DFT results

Crystal  Space group  Case  Theory  Remark  Result
baddeleyite (zirconium dioxide)  -  Nb-Cl pair ($\mathrm{Nb_{Zr}}$–$\mathrm{Cl_{O}}$), q = -1, S = 1/2, 3-fold coordinated O site with a mean Zr–O distance of 2.09 Å, approximate C1 symmetry  DD-PBE0 on HSE06 geometries  -  net spin on all the Cl atoms 0.03 electrons; net spin on all the Nb atoms 0.83 electrons; net spin on all the O atoms 0.18 electrons; net spin on all the Zr atoms -0.04 electrons
diamond cubic Si  Fd-3m  Se on Si's site next to interstitial Cl, charge 0, spin 1/2, about Cs symmetry  DD-PBE0 on HSE06 geometries  probably depends on the cell's size; sensitive to the k-mesh  net spin on all the Cl atoms 0.02 electrons; net spin on all the Se atoms 0.04 electrons; net spin on all the Si atoms 0.95 electrons